First-principles data

CrInO3 in Pnma, (121) face by RPBE → RPBE E_ads(CO2, molecular) -0.08 eV
Mo3MnMgO8 in P63mc by r2SCAN+U → maximum local magnetic moment 3.99 μ_B, J_s 0.00 T, energy of the lowest non-ferromagnetic order relative to the ferromagnetic state -6 meV per magnetic atom
Zn2PBr in I-42d by HSE06 → computed minimum direct band gap 2.79 eV, computed electronic band gap E_g with SOC included 2.72 eV, mass density 4.18 g/cm3, energy above the convex hull of competing phases 4 meV atom⁻¹
Ni2GeAs in P-6m2 by r2SCAN → heat of formation -0.28 eV per atom
CuAcTe2 in R-3m by r2SCAN+rVV10 → mass density 5.18 g/cm3, energy above the convex hull of competing phases 345 meV atom⁻¹, cohesive energy 4.14 eV per atom
TiNb15Co16Ge12Si4 in I-43m by r2SCAN → modulus of rigidity (G) 105 GPa, tensile modulus 267 GPa
Al2Te5 in C2/c by r2SCAN+rVV10 → mean atomic volume 34.3 A^3/atom
Ir7FeLa16O48 in P-1 by r2SCAN → mass density 6.97 g/cm3, energy above the convex hull of competing phases 6 meV atom⁻¹, cohesive energy 6.01 eV per atom
Ni3PbO4 in P4/nmm by r2SCAN+U → bulk elastic modulus 72 GPa
Zr2HSe in P4/nmm by r2SCAN+rVV10 → mean atomic volume 16.5 A^3/atom
Pt3CsO6 in Cmcm by r2SCAN → maximum local magnetic moment 0.45 μ_B, J_s 0.00 T, energy of the lowest non-ferromagnetic order relative to the ferromagnetic state -4 meV per magnetic atom
sodium chromate in R-3 by r2SCAN+U → mass density 2.57 g/cm3, energy above the convex hull of competing phases 28 meV atom⁻¹; vs experimental value: Na2CrO4 (orthorhombic, Cmcm): density 2.723 g/cm³ (298 K)
molybdenum iron boride in P4/mbm by LDA → mass density 8.95 g/cm3, energy above the convex hull of competing phases 57 meV atom⁻¹, DOS at the Fermi level 0.55 per eV per atom; vs experimental value: density 8.441 g/cm³
CsNi5Ge3 in P4/mmm by r2SCAN+rVV10 → heat of formation -0.19 eV per atom
Os2RuV2Te in I4/mmm by r2SCANh → mass density 10.94 g/cm3, energy above the convex hull of competing phases 216 meV atom⁻¹
Sc3HfOs8 in P3m1, (10-12) surface by r2SCAN → surface energy γ 2.59 J/m2